Computed values

triclinic C20H10N2 in P-1 (at 3 GPa) was studied in r²SCAN+D3(BJ), where its electron effective mass equals 2.12 m_e.
In experiments on unstrained SiC (alpha, wurtzite, P63mc), the electron mass is 0.6 m_e (300 K). 36H-SiC (+4.5% shear strain between [0001] and [11-20]) was studied in GFN1-xTB (tight binding), where its electron effective mass equals 0.75 m_e.
Within DFT-PBEsol, rhombohedral MgAl2SiO6 in R-3 is found to have an electron effective mass of 0.39 m_e.
Within DFT-PBEsol, trigonal ScAgS2 in P3m1 is found to have an electron effective mass of 0.82 m_e.
Al6Si5 in R-3c (at 5 GPa) was studied in DFT-PBEsol, where its electron effective mass equals 0.22 m_e.
Ca2Sr2SiGe in P-4m2 was studied in vdW-DF-C09 (remark: doubtful), where its electron effective mass equals 0.78 m_e.
Within DFT-r2SCAN, tetragonal Rb2CaMgSb2 in P-4m2 (+1% uniaxial strain along [001], other dimensions held) is found to have an electron effective mass of 0.19 m_e.
Within DFT-PBEsol, tetragonal InAl4As4Sb in I-4m2 (+2.4% biaxial strain in the (001) plane) is found to have an electron effective mass of 0.08 m_e.
tetragonal Ca4Hf3O10 in I4/mmm was studied in DFT-r2SCAN, where its electron effective mass equals 0.54 m_e.
cubic Hf3N4 in I-43d (-2.4% uniaxial strain along [111]) was studied in GLLB-SC, where its electron effective mass equals 0.46 m_e.
Within rev-vdW-DF2, alpha-KrF2 (at 1 GPa) is found to have an electron effective mass of 0.99 m_e.
trigonal InGaS2 in P3m1 (on the lattice of InGaSe2) was studied in r²SCAN+D3(BJ), where its electron effective mass equals 0.21 m_e.
Within rSCAN, rhombohedral K2MgC2O6 in R-3m is found to have an electron effective mass of 1.12 m_e.
GeTeF6 in R-3 (at 15 GPa) was studied in mTASK (remark: doubtful), where its electron effective mass equals 0.91 m_e.
monoclinic HfZrSn2S8 in C2/m was studied in DFT-r2SCAN, where its electron effective mass equals 0.25 m_e.
tetragonal CaAgTeF in P4/nmm was studied in TASK, where its electron effective mass equals 0.37 m_e.
tetragonal Cs5AuO2Te in P4/mmm (-1.5% uniaxial strain along [001]) was studied in DFT-r2SCAN (remark: doubtful), where its electron effective mass equals 1.00 m_e.
orthorhombic IrAsTe in Pca2_1 (-1.5% uniaxial strain along [010]) was studied in DFT-r2SCAN, where its electron effective mass equals 0.79 m_e.
tetragonal NaAlSiSe4 in I-4 (on the lattice of NaAlSiS4) was studied in DFT-r2SCAN (remark: doubtful), where its electron effective mass equals 0.46 m_e.
2H-BaNiO3 in P6_3/mmc (+2% biaxial strain in the (11-20) plane) was studied in DFT-HSE06 (remark: doubtful), where its electron effective mass equals 1.34 m_e.
NaAgTa2N4 in P1 (at 4 GPa) was studied in DFT-r2SCAN, where its electron effective mass equals 0.56 m_e.
tetragonal Cs2MnBr4 in I4/mmm was studied in DFT (LDA) (remark: not the ground state), where its electron effective mass equals 1.30 m_e.
orthorhombic BaTaNO2 in Imma was studied in DFT-r2SCAN, where its electron effective mass equals 0.35 m_e.
Cd2Zr3O8 in C2/m was studied in DFT-PBEsol, where its electron effective mass equals 0.47 m_e.